Zr4TaN4 in No. 87, neutral point defect V_Ta, at the Ta-rich extreme by r2SCAN -> unrelaxed defect formation energy 3.15 eV, variation of the total magnetic moment 0.0 μB
A15 Ti3Ir, neutral point defect V_Ir, at the Ir-rich extreme by r2SCAN -> unrelaxed defect formation energy 5.49 eV, variation of the total magnetic moment 0.1 μB
half-Heusler MgNiBi in F-43m, neutral Ni vacancy, Ni-rich by r2SCAN -> unrelaxed defect formation energy 0.12 eV, variation of the total magnetic moment 0.0 μB
YBiO4 in No. 13, neutral point defect V_Y, at the Y-rich extreme by r2SCAN -> unrelaxed defect formation energy 17.08 eV, variation of the total magnetic moment 1 μB